Computed values

1. K2NaNbO4 [#82]: DFT-PBEsol c33 28.74 GPa, c44 19.54 GPa, Hill-averaged Poisson ratio 0.361, vL (polycrystal) 3.994 km s⁻¹, speed of sound (shear waves, polycrystal) 1.863 km s⁻¹, θD from elastic constants 234.2 K
2. KInC2O6 [#148]: DFT-r2SCAN formation energy per atom -1.8 eV atom⁻¹